First-principles data

K2CO3 (pearl ash) (space group P2_1/m); DFT-PBEsol; density: 2.323 g/cm^3; average nearest-neighbour interatomic distance: 1.743 Å; cell parameter a: 3.688 Å; unit-cell edge length b: 10.59 Å; c-axis lattice parameter: 5.063 Å; β (conventional cell): 92.54 degrees [measured: K2CO3 (monoclinic, P21/c): density = 2.43 g/cm³ (given as specific gravity)]
ZrV2C (space group Cmcm); MACE-MPA-0 (machine-learned potential); lowest zone-centre optic mode frequency (negative when imaginary): 112.8 1/cm
Ti5Co4Pt (space group P4/mmm); optB88-vdW; DOS within ~0.2 eV of E_F: 1.218 states/eV per atom; near-E_F spin polarization: 17.95 %; largest on-site spin moment: 0.726 Bohr magnetons
half-Heusler YNiSb; SevenNet-0 (machine-learned potential); longitudinal wave velocity of the polycrystalline aggregate: 4.415 km/s; polycrystalline shear wave velocity: 2.160 km/s; Debye temperature from elastic constants: 259.9 K
CaNi2Pd2Pb6 (space group Amm2); DFT-PBEsol; compression modulus: 73 GPa
HNiO2 (space group Pmn2_1); BEEF-vdW; DOS within ~0.2 eV of E_F: 0.309 states/eV per atom
Au5AgSb (space group P4/mmm); SCAN+rVV10; formation energy per atom: 0.00 eV atom⁻¹
antiperovskite tetracobalt nitride, external pressure of 4 GPa; DFT (r2SCAN); V/N: 10.0 Å3/atom
Ti10ON (space group P-1); DFT (r2SCAN); V/N: 15.0 Å3/atom
Ca2SnGeO6 (space group I4/m), on the lattice of Ca2TiGeO6; TASK; energy at which optical absorption first reaches 10 per micrometre: 5.981 eV; reflectance at 589 nm: 8.468 %; index of refraction at 589 nm: 1.821; extinction coefficient at 589 nm: 0.000; index of refraction at 193 nm: 2.068; extinction coefficient at 193 nm: 0.190
Sn2SSe3, 2D sheet; DFT-PBEsol (remark: doubtful); CBM depth below vacuum: 5.34 eV
Zr3MoC4 (space group R-3m); HSE03; calculated band gap E_g: 0.00 eV